DFT results

Within HSE06 ΔSCF on r2SCAN geometries, the complex formed by the hydrogen interstitial and a gallium atom occupying an aluminum lattice site in aluminium nitride (charge -1, atom: N with 3 Al at 1.85 to 1.92 Å and 1 Ga at 1.94 Å, 1.9 Å from the defect) (remark: such values missed their lab check) is found to have a core-level N 1s binding-energy shift (relative to the perfect crystal) of -0.60 eV.

Within r2SCAN+rVV10, zinc blende AlN with Er on 16.7% of the cation sites (stress-free, one quasi-random Al40Er8N48 cell) is found to have a volume per cation site of 22.79 Å³.

Within HSE06 ΔSCF on r2SCAN geometries, interstitial W in monoclinic HfO2 (P21/c) (charge +2, atom: O with 1 W at 2.16 Å, 4 Hf at 2.18 to 2.82 Å and 1 O at 2.60 Å, 2.2 Å from the defect) (remark: such values missed their lab check) is found to have a core-level O 1s binding-energy shift (relative to the same site in the perfect crystal) of 0.83 eV and a core-level O 1s binding-energy shift (relative to the mean over O's sites in the perfect crystal) of 1.09 eV.

Within PBEsol + Boltzmann transport with a constant mean free path, Pt2Mo-type Ni2V (r2SCAN structure, axes a < b < c) (remark: not checked against measurements) is found to have a transverse orbital magnetoresistance Δρ/ρ (averaged over three axes, with field times mean free path at 100 T nm) of 0.48 %, a transverse orbital magnetoresistance Δρ/ρ (averaged over three axes, with field times mean free path at 1000 T nm) of 17 %, a longitudinal orbital magnetoresistance Δρ/ρ (averaged over three axes, with field times mean free path at 100 T nm) of 0.36 % and a longitudinal orbital magnetoresistance Δρ/ρ (averaged over three axes, with field times mean free path at 1000 T nm) of 12 %.

Within r2SCAN-D4//PBE0-D3(BJ), the gas-phase reaction Al(C2H5)2(CH3) → AlH(C2H5)(CH3) + C2H4 (remark: the same calculation in ωB97M-V missed its lab check on main-group barriers; the saddle lies below the separated products) is found to have an activation enthalpy at 298 K (one step) of 108.4 kJ/mol.

A Ga atom (neighbours O at 1.84, 1.89, 1.95 and 1.97 Å; H at 1.64 Å; nearest metal Ga at 2.94 Å; 1.64 Å from the defect) at interstitial H (charge -1; as H on metal; nearest metals Ga at 1.6 Å, In at 1.8 Å, Ga at 3.3 Å, In at 3.3 Å and In at 3.5 Å) in a-In-Ga-O (cation ratio In:Ga = 1:1) was studied in LAK ΔSCF on r2SCAN geometries (remark: not checked against measurements; a learned potential made the glass; usually not the lowest form at this charge; includes a lasting rearrangement of the glass; without the cell's charged background, about 0.2 eV higher per unit of positive charge), where its core-level Ga 2p binding-energy shift (relative to its element's mean in the defect-free film) equals -0.20 eV.

the reaction Al(N(CH3)2)(acac)* → Al(acac)* + N(CH3)2* on Al-terminated θ-CuAl2(001) (acac: acetylacetonate) was studied in RPBE//rev-vdW-DF2 (remark: this method puts whole depositions too far uphill; the surface itself rearranges), where its reaction energy (each species adsorbed separately) equals 0.93 eV.

Within DFT-r2SCAN, a free-standing 1.76 nm thick (111) film of Rh (Fm-3m) (8 atomic layers, with 8 O atoms/nm² adsorbed in an ordered layer on the top face, 300 K, current along [10-1], by projection on atomic spheres) (remark: magnetic here, unlike the bulk, perhaps spuriously; functionals differ widely on its moments) is found to have a share of the ballistic conductance (layer 6 from the top) of 11.4 %, a share of the ballistic conductance (layer 7 from the top) of 13.3 % and a share of the ballistic conductance (layer 8 from the top) of 13.8 %.

the elementary step cyclo[C(O)CH2CHCHCHCH2CH2CH]* + O* -> cyclo[C(O)CH2CHCHCHCHCH2CH]* + OH* on the Cu(111) surface was studied in harmonic transition-state theory on optB88-vdW//rev-vdW-DF2 (remark: the same calculation in rev-vdW-DF2 missed its lab check on barriers), where its log10 of the forward rate constant in s⁻¹ (200 °C, per site at unit coverages) equals 8.5, its log10 of the forward rate constant in s⁻¹ (300 °C, per site at unit coverages) equals 9.3, its log10 of the forward rate constant in s⁻¹ (400 °C, per site at unit coverages) equals 9.9 and its log10 of the backward rate constant in s⁻¹ (300 °C, per site at unit coverages) equals 5.9.

the reaction AlCpI2* → AlCpI* + I* on Al-terminated γ-TiAl(110) was studied in r2SCAN+rVV10//rev-vdW-DF2 (remark: this method puts whole depositions too far uphill; the slab's lower magnetic state isn't used), where its reaction energy (each species adsorbed separately) equals -0.32 eV.

Within B2GP-PLYP-D3(BJ)//ωB97X-D3(BJ), the gas-phase dissociative electron attachment e⁻ + SiH(NHtBu)2 → SiH(NHtBu) + NHtBu⁻ (remark: not checked against measurements) is found to have a thermochemical threshold energy at 0 K of 1.78 eV.

Gallium vacancies in IGZO (#160) (ordered model, charge -3, no free-carrier scattering, averaged over directions) was studied in PBEsol (partly with r2SCAN force constants) + T-matrix and Boltzmann transport (remark: the same calculation in r2SCAN missed its lab check on dopants that give free carriers; the defect's scattering is probably a little low; the real, disordered material conducts heat much less well; a lower structure may have been missed; this charge state may not be the stable one), where its threshold defect concentration (lowering the lattice thermal conductivity at 300 K by 10%) equals 1.9e+19 cm⁻³ and its threshold defect concentration (lowering the lattice thermal conductivity at 300 K by 50%) equals 3.2e+20 cm⁻³.

Within PBE0-D3(BJ)//ωB97X-D3(BJ), the gas-phase dissociation ZrCp → Zr + Cp (remark: not checked against measurements; a ground state's spin is unsure; an atom's spin-orbit lowering may be too small) is found to have a bond dissociation energy at 0 K of 4.44 eV.

the gas-phase ion-pair formation e⁻ + ScMe2(OH) → ScMe2⁺ + OH⁻ + e⁻ was studied in PBE0-D3(BJ)//ωB97X-D3(BJ) (remark: not checked against measurements), where its thermochemical threshold energy at 0 K equals 9.77 eV.

the gas-phase DEA reaction ZrOBr + e⁻ → ZrBr⁻ + O was studied in PBE0-D3(BJ)//ωB97X-D3(BJ) (remark: not checked against measurements), where its thermochemical threshold energy at 0 K equals 6.65 eV.

A Ga atom (bonded to 4 O; 3.27 Å from the defect) at an O vacancy holding one H (charge +1; as H on metal; the missing O was bonded to 1 Ga and 2 Zn; nearest metals Ga at 1.8 Å, Zn at 1.9 Å, Zn at 2.3 Å, Zn at 2.6 Å and Ga at 3.3 Å) in amorphous In-Ga-Zn oxide (In:Ga:Zn = 1:3:6) was studied in DFT-r2SCAN (remark: not checked against measurements; a learned potential made the glass; without the cell's charged background, about 0.2 eV higher per unit of positive charge; with the core hole its sign may differ), where its initial-state Ga 1s binding-energy shift (relative to its element's mean in the defect-free film) equals -0.02 eV and its initial-state Ga 1s binding-energy shift (relative to the same atom without the defect) equals 0.00 eV.

Within PBE0-D3(BJ), gaseous GeMe3(NHMe) is found to have a shortest Ge-C distance (centre to ligand) of 1.944 Å, a longest Ge-C distance (centre to ligand) of 1.956 Å, a Ge-N distance (centre to ligand) of 1.847 Å, an intrinsic atomic orbital charge on the central Ge of 1.12 e and a Bader charge on the central Ge of 1.76 e.

A gallium atom occupying a tin lattice site in rutile stannic oxide (#136) (charge -1, atom: Sn with 6 O at 2.05 to 2.09 Å, 3.1 Å from the defect) was studied in PBEsol ΔSCF on r2SCAN geometries (remark: such values missed their lab check, which had only other elements), where its core-level Sn 3d binding-energy shift (relative to the perfect crystal) equals -0.42 eV.

Within transition-state theory on r2SCAN+rVV10, the reaction N-H* + HfCp2Cl2 → N-Hf(C5H5)2Cl* + HCl (HfCp2Cl2 = dichlorobis(cyclopentadienyl)hafnium) at a full inhibitor layer of acetic acid (bound by AcOH + NH2* → C2H3O2* + NH3; 4.3 per nm²) on a-Si3N4 surface bearing 4.3 NH2 groups and 4.3 NH groups per nm² (1.16 nm² cell, gas at 10 Pa) (remark: not checked against measurements; a higher saddle may lie on the way; a spectator ligand has slipped on or left its metal; its edge-sharing tetrahedra may be unusually reactive; one patch of a glass that a learned potential made; the slab has a lower form; with estimated vibrations) is found to have a log10 of the net rate per site in s⁻¹, ignoring competing reactions (150 °C) of -35.3, a log10 of the net rate per site in s⁻¹, ignoring competing reactions (250 °C) of -29.1 and a log10 of the net rate per site in s⁻¹, ignoring competing reactions (350 °C) of -24.8.

Within LC-ωPBE-D3(BJ)/SMD//B3LYP-D4, H3PO4-assisted hydrolysis of the Si–N bond in the silicon nitride cluster model Si(NH2)2(OH)-NHSiH3 in aqueous solution (3 further explicit waters, etchant at 1 mol/L, associative path) (remark: this method missed its lab check; the change with temperature is unreliable; probably overstates the barrier, as another protonated group would leave first; ωB97M-V's Si-N barriers are far below those from measured etch rates) is found to have a log10 of the Eyring rate per bond in s⁻¹ (80 °C, 1 mol/L of etchant) of 5.7 and a log10 of the Eyring rate per bond in s⁻¹ (160 °C, 1 mol/L of etchant) of 7.1.

Within optB88-vdW//r2SCAN+rVV10, an inhibitor layer of octylphosphonic acid (bound by OctPO3H2 + OH* → PC8H18O3* + H2O) on amorphous SiO2 with 4.1 OH per nm² (1.45 nm² cell) (remark: r2SCAN+rVV10 missed its lab check on layers' densities and losses; one patch of a glass that a learned potential made; the slab has a lower form) is found to have a saturation coverage (until sites run out or further molecules gain over 0.6 eV less than the first) of 4.1 molecules per nm².

The reaction [S]* + HfCl4 → Cl* + [S]HfCl3* at a full inhibitor layer of 1,2-ethanedithiol (bound by ethanedithiol → C2H4* + 2 S* + H2; 2.0 per nm²) on bare W(110) (1.48 nm² cell, gas at 10 Pa) was studied in transition-state theory on rev-vdW-DF2//r2SCAN+rVV10 (remark: not checked against measurements; the product can fall back, so it assumes a further step that takes 1 s; with estimated vibrations), where its log10 of the net rate per site in s⁻¹, ignoring competing reactions (150 °C) equals -4.4, its log10 of the net rate per site in s⁻¹, ignoring competing reactions (250 °C) equals -6.3 and its log10 of the net rate per site in s⁻¹, ignoring competing reactions (350 °C) equals -7.5.

Ni substituting for one Ti atom at a depth of 4.0 Å in Al-terminated Al3Ti(110) was studied in rev-vdW-DF2 (remark: this method missed its lab check on pure metals), where its substitution energy (Ni taken from ferromagnetic solid Ni, Ti returned to solid Ti) equals 0.84 eV.

H at the Σ11 (113)[1-10] symmetric tilt grain boundary in fcc Al (one solute atom per 0.93 nm²) was studied in RPBE (remark: only its sign in r2SCAN was checked against measurements), where its Rice-Wang change in the work of separation per solute atom (negative if embrittling) (solute at its most stable site on either fracture surface) equals -0.56 eV.